With HSE06, we obtain for silicon-site zinc (Zn_{Si}) in 3C-carborundum (F-43m) (3C polytype, charge +1, spin 3/2, about Td symmetry, nucleus: Si with 4 C at 1.88 to 1.89 Å, 4.64 Å from the atom with the most spin, mean of 12 alike) (remark: the isotropic part lacks core polarization) an isotropic HFCC of ²⁹Si of 0.40 MHz and an anisotropic part b of the silicon-29 hyperfine interaction (where A∥ = a + 2b) of -0.39 MHz.
Calculations on the reaction TiI4(g) + 1/2 Si2Cl6(g) + 7/2 H2(g) → TiSi(s) + 3 HCl(g) + 4 HI(g) with CCSD(T) with measured sublimation enthalpies and rev-vdW-DF2's formation energy of the solid yield a heat of reaction at 298 K (ΔH) of 4.48 eV.
Calculations on a C atom (in C11H10Co2O5; bonded to O and Co, and to Ir of the surface; one of 2 alike) of the adsorbed product of the step CCTBA → CO* + C11H10Co2O5* (CCTBA dissociates at its Co-C bond) on adsorbate-free Ir (111) facet (coverage = 0.98/nm2) with r2SCAN ΔSCF on r2SCAN+rVV10 geometries (remark: not checked against measurements; the product may have lower forms) yield a core-level C 1s binding-energy shift (relative to C bonded to O and Co in gaseous CCTBA, a mean over 6 such atoms, after adding the adsorbate-free surface's work function) of -2.06 eV, an initial-state part of the C 1s shift (relative to C bonded to O and Co in gaseous CCTBA, a mean over 6 such atoms, after adding the adsorbate-free surface's work function) of 0.53 eV and a final-state (screening) part of the C 1s shift (relative to C bonded to O and Co in gaseous CCTBA, a mean over 6 such atoms, after adding the adsorbate-free surface's work function) of -2.59 eV.
Calculations on Nb on Sb's site in stibnite Sb2S3 (Pnma) (on the 4c site with 5 S neighbours at a mean 2.70 Å, with the pure elements as reservoirs) with rev-vdW-DF2 with HSE06 band edges (remark: not checked against measurements) yield a formation energy with the Fermi level at midgap of -1.21 eV and a q minimizing the formation energy E_f(q) at E_F = E_g/2 above the VBM of 2 e.
Calculations on an O atom (neighbours Ga at 1.91 Å (which has 4 O), Ga at 1.97 Å (5 O), In at 2.23 Å (5 O), In at 2.26 Å (5 O); 2.9 Å from the defect) at an O vacancy (charge +2; the missing O was bonded to 2 In and 1 Ga; nearest metals Ga at 1.8 Å, In at 2.5 Å, In at 2.6 Å, In at 2.9 Å and In at 3.4 Å) in amorphous In-Ga oxide (In:Ga = 2:1) (1 eV broadening, energy scale calibrated to ZnO's measured peak) with r2SCAN with a full core hole (remark: not checked against measurements; a learned potential made the glass; includes a lasting rearrangement of the glass) yield an O K-edge XAS peak cross-section (1st of 4 peaks) of 1.34 Mb, an O K-edge absorption cross section at the 2nd of 4 peaks of 0.62 Mb, an absolute height of the 3rd of 4 oxygen K-edge absorption peaks of 0.59 Mb and an O K-edge XAS peak cross-section (peak 4 of 4) of 0.47 Mb.
With r2SCAN+rVV10, we obtain for an Os adatom on Au(111) (remark: this method missed its lab check on metal adatoms) a ΔE_ads from the free atom (negative = exothermic) of -3.604 eV.
With r2SCAN+rVV10, we obtain for the band of the Al-C stretch of CH3 bonded to Al (one mode per cell) at the reacting site after the step AlHMe2 → AlMe2* + H* on bare (110)-oriented Mo (cell area 1.1 nm²) (remark: such values missed their lab check in r2SCAN+rVV10; the product may have lower forms) a harmonic vibrational frequency of 651 cm^-1 and a harmonic band position after H → D exchange of 608 cm^-1.
Calculations on an O atom (bonded to 2 Ga and 1 Zn at 1.77 to 2.14 Å) in amorphous oxide of Ga and Zn in the atomic ratio 1:1 (defect-free, melt-quenched sample 4) with r2SCAN (remark: such values missed their lab check; a learned potential made the glass) yield a ¹⁷O NMR quadrupolar coupling parameter C_Q of -5.01 MHz and an asymmetry parameter of the nuclear quadrupole interaction of 0.30.
Calculations on the removal of one surface atom as H2O(g) on hexagonal La2O3(0001) + 11.6 HBr/nm² (adsorbed on the bare surface) (1.20 nm² surface cell) with HSE06//r2SCAN+rVV10 (remark: not checked against measurements; a rebuilt layer, which a real surface needn't reach; an upper bound) yield an energy cost of removal at the easiest site found, with any ligands abstracted from the surface of 0.96 eV.
With LC-ωPBE-D3(BJ)/SMD//B3LYP-D4 with no outer waters, we obtain for the uptake of one C2H6O2 by [Ge(OH)5]⁻ in water, releasing 2 H2O and forming [Ge(C2H4O2)(OH)3]⁻ (ligand, in any protonation state: ethylene glycol) (remark: not checked against measurements, and ωB97M-V/SMD's mean absolute error on binding constants is 9.3 log units) a decimal logarithm of the equilibrium constant K at 25 °C of 3.6.
Calculations on a single Nb adatom on Re(0001) with r2SCAN+rVV10 (remark: this method missed its lab check on metal adatoms) yield a ΔE_ads from the free atom (negative = exothermic) of -6.160 eV.
Calculations on GaSb (F-43m) with Se on 6.25% of the Sb sites (1.1×10²¹ cm⁻³) (periodic array of neutral dopants, at the undoped r2SCAN+rVV10 lattice, no spin-orbit coupling) with r2SCAN (remark: not checked against measurements; the Fermi level is uncertain; the sampled k-points may miss some valleys) yield an ε_F − ε_c of 0.808 eV.
With HSE06 on r2SCAN geometries, we obtain for an In atom (bonded to 5 O; 3.00 Å from the defect) at interstitial H (charge +1; as a hydroxyl; nearest metals Ga at 2.3 Å, Ga at 2.6 Å, In at 2.7 Å, Ga at 2.8 Å and In at 3.0 Å) in amorphous indium gallium zinc oxide with an atomic ratio of In:Ga:Zn = 1:2:1 (remark: such values missed their lab check, which had only other elements; a learned potential made the glass) an indium-115 quadrupolar coupling C_Q of 388 MHz.
Calculations on the reaction Zn(C2H5)2Cl* + WO2Cl* → WO2(C2H5)Cl* + Zn(C2H5)Cl* on W(110) with rev-vdW-DF2 (remark: this method missed its lab check; a bond is so stretched that an adsorbate may be little more than its pieces; the barrier may be far too high, as the path may not begin at the reactant's lowest pose; the path may not begin at the reactant's pose; only an estimate, as no saddle converged; a reactant or product has no intact minimum) yield an energy barrier measured from the isolated adsorbed reactants of 0.31 eV.
With r2SCAN, we obtain for the silicon–gallium complex (Si_{In}–Ga_{In}) in bixbyite indium sesquioxide (charge state +1, at the In site coordinated by 6 O at 2.13–2.23 Å) (remark: such values missed their lab check) an initial-state shift in O 1s core-electron binding energy (ΔCEBE) from its perfect-crystal value, for a single atom 2.9 Å from the defect center of 0.11 eV, an initial-state shift in O 1s core-electron binding energy (ΔCEBE) from its perfect-crystal value, for a single atom 3.3 Å from the defect center of 0.63 eV, an oxygen 1s initial-state core-level shift (CLS) in binding energy with respect to the pristine crystal, for the one atom with the lower value among 2 inequivalent types 3.5 Å from the center of the defect of 0.24 eV, an initial-state O 1s core-level shift (CLS, binding-energy scale) from pristine bulk for one atom in the shell 3.5 Å from the defect center, higher in value of the shell's 2 site classes of 0.52 eV, an initial-state shift in O 1s core-electron binding energy (ΔCEBE) from its perfect-crystal value, for a single atom 3.9 Å from the defect center of 0.54 eV and an initial-state shift in O 1s core-electron binding energy (ΔCEBE) from its perfect-crystal value, for a single atom 4.3 Å from the defect center of -0.41 eV.
With r2SCAN, we obtain for an O atom (bonded to 3 Ga; 3.60 Å from the defect) at interstitial H (charge +1; as a hydroxyl; nearest metals Ga at 2.5 Å, Ga at 2.6 Å, Ga at 2.6 Å, Zn at 2.7 Å and In at 2.8 Å) in amorphous indium gallium zinc oxide with an atomic ratio of In:Ga:Zn = 2:3:1 (remark: not checked against measurements; a learned potential made the glass; without the cell's charged background, about 0.2 eV higher per unit of positive charge; with the core hole its sign may differ) an initial-state O 1s binding energy relative to the average for oxygen in the defect-free film of 0.34 eV and a change in the atom's initial-state O 1s binding energy on introducing the defect of 0.15 eV.